Ti₅Te (space group Cmmm), (110)-oriented surface, outermost layer half a layer of Te, subsurface Ti | r2SCAN | average surface stress (fxx + fyy)/2 (positive in tension) 1.6 N/m
V₅Sb₄ (space group I4/m), (310)-oriented surface, outermost layer Sb, subsurface V, Sb and V | r2SCAN | WF 4.6 eV